DFT results

With HSE06, we obtain for HgRhS2O8 in P-1 a calculated direct gap E_g^dir of 1.61 eV and a calculated E_g^SOC of 1.49 eV.